DFT results

compound	symmetry	case	functional	remark	theoretical band gap E$_{g}$ [eV]
LaMn2SiN	Cmcm	(100) surface, 7.6 Å film	HSE06	not the ground state	0.00
zirconium zinc silicide Zr$_{2}$ZnSi	No. 38	(010) facet, 3.8 Å thin film	r2SCAN	-	0.00